| compound | space group | theory | remark | result |
|---|---|---|---|---|
| CoPdPt | Imm2 | MACE-MPA-0 (machine-learned potential) | without LO-TO splitting | highest-frequency Γ mode without LO–TO splitting 180 cm⁻¹ |
| SbGaO3 | Pnma | HSE06 hybrid DFT | - | computed bandgap energy 3.21 eV |